First-principles data

La5Te6 (C2/m) / r²SCAN+rVV10 / Te 5p-band center vs. EF (occupied states) -3.47 eV
PtSn5Se4 (I4/mmm) / r²SCAN+rVV10 / Se 4p-band center vs. EF (occupied states) -3.69 eV
Ag2SbS3 (Immm) / r²SCAN / S 3p-band center vs. EF (occupied states) -3.35 eV
RhLaP2 (R-3m) / r²SCAN / P 3p-band center vs. EF (occupied states) -4.01 eV
La6BiAs2Se3 (C2/m) / r²SCAN+rVV10 / Bi 6p-band center vs. EF (occupied states) -2.25 eV / number of electrons in occupied 4s states per As atom 1.5 / As 4s-band center vs. EF (occupied states) -10.59 eV / number of electrons in occupied 4p states per As atom 3.8 / As 4p-band center vs. EF (occupied states) -2.63 eV / number of electrons in occupied 4p states per Se atom 4.5
SnTlK2Br6 (P2_1/c) / r²SCAN+rVV10 / Sn 5s-band center vs. EF (occupied states) -6.39 eV / number of electrons in occupied 5p states per Sn atom 1.7 / number of electrons in occupied 4p states per Br atom 5.5 / Br 4p-band center vs. EF (occupied states) -2.83 eV
InAg2CaS4 (I-42m) / r²SCAN / S 3p-band center vs. EF (occupied states) -3.00 eV
Co12Gd2P7 (P-6) / r²SCAN / P 3p-band center vs. EF (occupied states) -5.42 eV
LaScSe2 (R-3m) / r²SCAN / Se 4p-band center vs. EF (occupied states) -4.79 eV
SnLa6P2Se3 (C2/m) / r²SCAN+rVV10 / Sn 5p-band center vs. EF (occupied states) -1.22 eV / number of electrons in occupied 3p states per P atom 3.8 / P 3p-band center vs. EF (occupied states) -2.56 eV / number of electrons in occupied 4p states per Se atom 4.5 / Se 4p-band center vs. EF (occupied states) -4.05 eV
In10IrS10 (Pbam) / r²SCAN+rVV10 / S 3p-band center vs. EF (occupied states) -3.03 eV
Bi4As3Se (Pm) / r²SCAN+rVV10 / As 4p-band center vs. EF (occupied states) -3.26 eV / number of electrons in occupied 4p states per Se atom 4.5 / Se 4p-band center vs. EF (occupied states) -3.73 eV
U2LiCs3Se6 (C2/m) / r²SCAN+rVV10 / Se 4p-band center vs. EF (occupied states) -2.63 eV
Bi4In2SrBa2 (C2/m) / r²SCAN+rVV10 / Bi 6s-band center vs. EF (occupied states) -11.07 eV / number of electrons in occupied 6p states per Bi atom 4.0 / Bi 6p-band center vs. EF (occupied states) -2.44 eV
La6As2PTe3 (C2/m) / r²SCAN+rVV10 / As 4p-band center vs. EF (occupied states) -2.57 eV / number of electrons in occupied 3p states per P atom 3.8 / P 3p-band center vs. EF (occupied states) -2.67 eV / number of electrons in occupied 5s states per Te atom 1.6 / Te 5s-band center vs. EF (occupied states) -11.87 eV / number of electrons in occupied 5p states per Te atom 4.4
Zr4C2SbP (P-6m2) / r²SCAN / Sb 5p-band center vs. EF (occupied states) -3.49 eV / number of electrons in occupied 3p states per P atom 3.8 / P 3p-band center vs. EF (occupied states) -3.01 eV